Calculated properties

formula	space group	system	theory	remark	⁷³Ge Fermi contact hyperfine interaction [MHz]	⁷³Ge anisotropic hf coupling A_aniso (A∥ = A_iso + 2A_aniso) [MHz]
diamond-cubic Ge	Fd-3m, #227	carbon-vacancy pair (C_Ge–V_Ge), at the measured lattice, charge -1, spin 1/2, about Cs symmetry, nucleus: Ge with 4 Ge at 2.44 to 2.48 Å, 3.55 Å from the atom with the most spin, mean of 2 alike	DD-PBE0 on HSE06 geometries	sensitive to the k-mesh; rough, as it's sensitive to the k-mesh; the isotropic part lacks core polarization	-12.0	-2.60